amorphous oxide of In and Zn in the atomic ratio 5:1, In atom (bonded to 6 O at 2.10 to 2.29 Å) (the lower in coupling of 2 such), defect-free, melt-quenched sample 6
functional: DFT-r2SCAN
remark: such values missed their lab check, which had only other elements; a learned potential made the glass
QCC C_Q for In-115: -145 MHz
ηQ: 0.67

amorphous oxide of In and Ga in the atomic ratio 2:1, In atom (bonded to 6 O; to 5 O without the defect; 2.82 Å from the defect) at an O vacancy (charge 0; the missing O was bonded to 2 In and 2 Ga; nearest metals Ga at 1.6 Å, Ga at 1.7 Å, In at 2.6 Å, In at 2.8 Å and Ga at 3.4 Å)
functional: HSE06 on r2SCAN geometries
remark: such values missed their lab check, which had only other elements; a learned potential made the glass; includes a lasting rearrangement of the glass
QCC C_Q for In-115: -228 MHz

amorphous In-Zn oxide (In:Zn = 2:1), In atom (bonded to 5 O; 3.16 Å from the defect) at interstitial H (charge +1; as a hydroxyl; nearest metals Zn at 2.3 Å, In at 2.6 Å, In at 2.7 Å, In at 2.8 Å and In at 3.0 Å)
functional: HSE06 on r2SCAN geometries
remark: such values missed their lab check, which had only other elements; a learned potential made the glass
QCC C_Q for In-115: 192 MHz

amorphous oxide of In and Ga in the atomic ratio 3:1, In atom (with a share of the trapped electrons; neighbours O at 2.14, 2.19, 2.22 and 2.32 Å; nearest metal In at 2.96 Å; 2.68 Å from the defect) at interstitial H (charge -1; as a hydroxyl; nearest metals Ga at 2.4 Å, In at 2.6 Å, In at 2.7 Å, In at 2.8 Å and In at 2.9 Å)
functional: HSE06 on r2SCAN geometries
remark: such values missed their lab check, which had only other elements; a learned potential made the glass; metals trap two of the electrons, and in HSE06 such forms are almost never as stable as charge +1; includes a lasting rearrangement of the glass; the sign means little, as η is near 1
QCC C_Q for In-115: 282 MHz
ηQ: 0.86

amorphous In2O3, In atom (bonded to 7 O; to 6 O without the defect; 2.66 Å from the defect) at interstitial H (charge +1; as a hydroxyl; nearest metals In at 2.4 Å, In at 2.7 Å, In at 2.7 Å, In at 2.8 Å and In at 2.8 Å)
functional: DFT-r2SCAN
remark: such values missed their lab check, which had only other elements; a learned potential made the glass
QCC C_Q for In-115: 233 MHz
ηQ: 0.07

amorphous multicomponent oxide with In, Ga and Zn cations in a mole ratio of 3:1:1, In atom (bonded to 5 O at 2.04 to 2.48 Å), defect-free, melt-quenched sample 6
functional: HSE06 on r2SCAN geometries
remark: such values missed their lab check, which had only other elements; a learned potential made the glass
QCC C_Q for In-115: -373 MHz

amorphous oxide of In and Ga in the atomic ratio 1:2, In atom (bonded to 6 O at 2.02 to 2.39 Å), defect-free, melt-quenched sample 5
functional: DFT-r2SCAN
remark: such values missed their lab check, which had only other elements; a learned potential made the glass; the sign means little, as η is near 1
QCC C_Q for In-115: -314 MHz
ηQ: 0.95